Calculations on the (110) surface of Li2Ta3WO12 [Cmm2] with r²SCAN yield a surface formation energy of 0.5 J m-2.
With r²SCAN, we obtain for RaPdTl(1 1 -2) surface [#12] a surface formation energy of 0.5 J m-2.
With r²SCAN, we obtain for the (0001) surface of Sr2Ga3Al [P-6m2] a surface formation energy of 1.1 J m-2.
Calculations on the (001) surface of CsRh2Pb6 [P4/mbm] (another cut) with GGA-PBE yield a surface formation energy of 0.3 J m-2.
With r²SCAN, we obtain for gold dioxide(1 0 1) surface [#136] a surface formation energy of 1.0 J m-2.
With r²SCAN+D4, we obtain for sulvanite-type copper tantalum telluride(1 0 0) surface a surface formation energy of 0.5 J m-2.
Calculations on K2Pd3As(10-11) surface [#166] (different surface termination) with r²SCAN yield a surface formation energy of 0.5 J m-2.
Calculations on the (101) surface of BaPtSn3 [I4mm] with r²SCAN yield a surface formation energy of 0.7 J m-2.
Calculations on the (001) surface of zinc-blende HgSe [F-43m] (another cut) with GGA-PBE yield a surface formation energy of 0.9 J m-2.
With r²SCAN, we obtain for the (001) surface of YThV2Si2 [P4mm] a surface formation energy of 0.8 J m-2.
With r²SCAN+rVV10, we obtain for CsNi2P2(0 0 1) surface [#139] (NM calculation) a surface formation energy of 0.5 J m-2.
Calculations on the (101) surface of Ir3P2 [P-4m2] with r²SCAN yield a surface formation energy of 1.2 J m-2.
Calculations on CaDySi(1 1 2) surface [#62] with r²SCAN yield a surface formation energy of 0.9 J m-2.
With GGA-PBE, we obtain for Y2Zr4Mo9Re3(0001) surface [#164] a surface formation energy of 2.0 J m-2.
Calculations on NbPt(0 1 0) surface [#63] with GGA-PBE (remark: perhaps lowered by a distortion) yield a surface formation energy of 1.9 J m-2.
With r²SCAN+rVV10, we obtain for alpha-pentatantalum trisilicide(1 1 2) surface a surface formation energy of 2.7 J m-2.
With r²SCAN, we obtain for the (1 0 0) surface of maslovite (BiPtTe) a surface formation energy of 0.4 J m-2.
With r²SCAN, we obtain for the (001) surface of RbIr2Ge2 [I4/mmm] (another cut) a surface formation energy of 0.6 J m-2.
With GGA-PBE, we obtain for YScCu2(3 3 1) surface [#225] a surface formation energy of 1.2 J m-2.
With r²SCAN, we obtain for KZr4Se5(0001) surface [#194] a surface formation energy of 0.9 J m-2.
With r²SCAN, we obtain for Pd4PbBi2P(0 0 1) surface [#44] a surface formation energy of 0.6 J m-2.
With r²SCAN, we obtain for the (001) surface of KIr2Sb2 [I4/mmm] a surface formation energy of 0.3 J m-2.
Calculations on CeRh3(2 2 1) surface [#221] with GGA-PBE yield a surface formation energy of 1.6 J m-2.
With GGA-PBE, we obtain for rocksalt protactinium nitride(3 3 1) surface a surface formation energy of 2.1 J m-2.